DFT results

| compound | space group | method | result |
|---|---|---|---|
| calcium manganese palladium germanide Ca<sub>2</sub>MnPd<sub>3</sub>Ge<sub>4</sub> | P-4m2 | r²SCAN | ⟨V<sub>Bader</sub>⟩(Ca) 14.0 Å³; ⟨V<sub>Bader</sub>⟩(Mn) 14.4 Å³; ⟨V<sub>Bader</sub>⟩(Pd) 22.0 Å³; ⟨V<sub>Bader</sub>⟩(Ge) 20.1 Å³ |
| CuAu-ordered InAlAs2 | P-4m2 | r2SCAN+rVV10 | ⟨V<sub>Bader</sub>⟩(In) 22.6 Å³; ⟨V<sub>Bader</sub>⟩(Al) 7.7 Å³; ⟨V<sub>Bader</sub>⟩(As) 35.3 Å³ |
| CeInTe2 | R-3m | r2SCAN+rVV10 | ⟨V<sub>Bader</sub>⟩(Ce) 23.2 Å³; ⟨V<sub>Bader</sub>⟩(In) 30.5 Å³; ⟨V<sub>Bader</sub>⟩(Te) 44.8 Å³ |
| tantalum vanadium sulfide Ta<sub>2</sub>VS<sub>6</sub> | Cm | r2SCAN+rVV10 | ⟨V<sub>Bader</sub>⟩(Ta) 12.2 Å³; ⟨V<sub>Bader</sub>⟩(V) 9.6 Å³; ⟨V<sub>Bader</sub>⟩(S) 23.1 Å³ |
| mercury cadmium selenide Hg<sub>2</sub>CdSe<sub>3</sub> | Cc | r2SCAN+rVV10 | ⟨V<sub>Bader</sub>⟩(Hg) 27.2 Å³; ⟨V<sub>Bader</sub>⟩(Cd) 22.3 Å³; ⟨V<sub>Bader</sub>⟩(Se) 32.0 Å³ |
| hafnium iron phosphide Hf<sub>2</sub>FeP | P2<sub>1</sub>/m | r²SCAN | ⟨V<sub>Bader</sub>⟩(Hf) 14.4 Å³; ⟨V<sub>Bader</sub>⟩(Fe) 17.3 Å³; ⟨V<sub>Bader</sub>⟩(P) 19.7 Å³ |
| ZrAu6Zn5 | Cmmm | r²SCAN | ⟨V<sub>Bader</sub>⟩(Zr) 13.0 Å³; ⟨V<sub>Bader</sub>⟩(Au) 20.9 Å³; ⟨V<sub>Bader</sub>⟩(Zn) 11.9 Å³ |
| magnesium manganese oxide MgMn<sub>5</sub>O<sub>8</sub> | I-4m2 | r2SCAN+U | ⟨V<sub>Bader</sub>⟩(Mg) 5.4 Å³; ⟨V<sub>Bader</sub>⟩(Mn) 8.8 Å³; ⟨V<sub>Bader</sub>⟩(O) 13.3 Å³ |
| rubidium lead chloride RbPb<sub>3</sub>Cl<sub>7</sub> | C2/m | r2SCAN+rVV10 | ⟨V<sub>Bader</sub>⟩(Rb) 29.8 Å³; ⟨V<sub>Bader</sub>⟩(Pb) 23.9 Å³; ⟨V<sub>Bader</sub>⟩(Cl) 31.8 Å³ |
| Sr2Pt4Zn5 | Fmmm | r²SCAN | ⟨V<sub>Bader</sub>⟩(Sr) 18.8 Å³; ⟨V<sub>Bader</sub>⟩(Pt) 25.2 Å³; ⟨V<sub>Bader</sub>⟩(Zn) 15.2 Å³ |
| sodium protactinium titanium oxide NaPaTiO<sub>5</sub> | C2/c | r²SCAN | ⟨V<sub>Bader</sub>⟩(Na) 9.9 Å³; ⟨V<sub>Bader</sub>⟩(Pa) 15.9 Å³; ⟨V<sub>Bader</sub>⟩(Ti) 8.7 Å³; ⟨V<sub>Bader</sub>⟩(O) 19.4 Å³ |
| strontium cadmium indium chloride SrCdIn<sub>2</sub>Cl<sub>6</sub> | P4mm | r2SCAN+rVV10 | ⟨V<sub>Bader</sub>⟩(Sr) 18.4 Å³; ⟨V<sub>Bader</sub>⟩(Cd) 16.6 Å³; ⟨V<sub>Bader</sub>⟩(In) 37.2 Å³; ⟨V<sub>Bader</sub>⟩(Cl) 33.5 Å³ |
| intermetallic Y<sub>3</sub>Ag<sub>2</sub>Al<sub>9</sub> | Immm | r²SCAN | ⟨V<sub>Bader</sub>⟩(Y) 16.6 Å³; ⟨V<sub>Bader</sub>⟩(Ag) 26.1 Å³; ⟨V<sub>Bader</sub>⟩(Al) 18.7 Å³ |
| scandium platinum aluminum germanide ScPtAl<sub>4</sub>Ge<sub>2</sub> | R-3m | r²SCAN | ⟨V<sub>Bader</sub>⟩(Sc) 12.2 Å³; ⟨V<sub>Bader</sub>⟩(Pt) 39.3 Å³; ⟨V<sub>Bader</sub>⟩(Al) 7.5 Å³; ⟨V<sub>Bader</sub>⟩(Ge) 33.5 Å³ |
| C32H36N2O4S2 | P-1 | r2SCAN+rVV10 | ⟨V<sub>Bader</sub>⟩(C) 9.3 Å³; ⟨V<sub>Bader</sub>⟩(H) 6.8 Å³; ⟨V<sub>Bader</sub>⟩(O) 16.1 Å³; ⟨V<sub>Bader</sub>⟩(N) 15.3 Å³; ⟨V<sub>Bader</sub>⟩(S) 25.2 Å³ |
| Tl<sub>2</sub>Np<sub>3</sub>TeO<sub>12</sub> | P-1 | r2SCAN+U | ⟨V<sub>Bader</sub>⟩(Tl) 36.2 Å³; ⟨V<sub>Bader</sub>⟩(Np) 15.3 Å³; ⟨V<sub>Bader</sub>⟩(Te) 8.5 Å³; ⟨V<sub>Bader</sub>⟩(O) 16.3 Å³ |
| HfZrCSe | P-3m1 | r²SCAN | ⟨V<sub>Bader</sub>⟩(Hf) 12.7 Å³; ⟨V<sub>Bader</sub>⟩(Zr) 13.1 Å³; ⟨V<sub>Bader</sub>⟩(C) 15.1 Å³; ⟨V<sub>Bader</sub>⟩(Se) 23.8 Å³ |
| rubidium uranium neptunium oxide Rb<sub>2</sub>U<sub>3</sub>NpO<sub>12</sub> | C2/m | r2SCAN+U | ⟨V<sub>Bader</sub>⟩(Rb) 31.3 Å³; ⟨V<sub>Bader</sub>⟩(U) 14.9 Å³; ⟨V<sub>Bader</sub>⟩(Np) 15.7 Å³; ⟨V<sub>Bader</sub>⟩(O) 17.7 Å³ |
| intermetallic Ba<sub>2</sub>Pd<sub>2</sub>Al | C2/c | r²SCAN | ⟨V<sub>Bader</sub>⟩(Ba) 28.4 Å³; ⟨V<sub>Bader</sub>⟩(Pd) 30.1 Å³; ⟨V<sub>Bader</sub>⟩(Al) 19.0 Å³ |
| La<sub>2</sub>Ni<sub>2</sub>GeSi | P-6m2 | r²SCAN | ⟨V<sub>Bader</sub>⟩(La) 22.3 Å³; ⟨V<sub>Bader</sub>⟩(Ni) 18.0 Å³; ⟨V<sub>Bader</sub>⟩(Ge) 22.9 Å³; ⟨V<sub>Bader</sub>⟩(Si) 22.0 Å³ |
| CrRu2 | C2/m | r²SCAN | ⟨V<sub>Bader</sub>⟩(Cr) 10.2 Å³; ⟨V<sub>Bader</sub>⟩(Ru) 14.9 Å³ |
| CsCoCl<sub>3</sub> (cesium trichlorocobaltate(II)) | P6<sub>3</sub>/mmc | r2SCAN+U+rVV10 | ⟨V<sub>Bader</sub>⟩(Cs) 35.8 Å³; ⟨V<sub>Bader</sub>⟩(Co) 10.3 Å³; ⟨V<sub>Bader</sub>⟩(Cl) 28.6 Å³ |
| Li<sub>3</sub>SnSiO<sub>4</sub>(BO<sub>3</sub>) | P2<sub>1</sub>/m | r²SCAN | ⟨V<sub>Bader</sub>⟩(Li) 3.5 Å³; ⟨V<sub>Bader</sub>⟩(Sn) 9.9 Å³; ⟨V<sub>Bader</sub>⟩(Si) 2.8 Å³; ⟨V<sub>Bader</sub>⟩(B) 1.7 Å³; ⟨V<sub>Bader</sub>⟩(O) 16.3 Å³ |
| SiH<sub>3</sub>F (monofluorosilane) | P2<sub>1</sub>/c | r2SCAN+rVV10 | ⟨V<sub>Bader</sub>⟩(Si) 5.2 Å³; ⟨V<sub>Bader</sub>⟩(H) 13.2 Å³; ⟨V<sub>Bader</sub>⟩(F) 16.5 Å³ |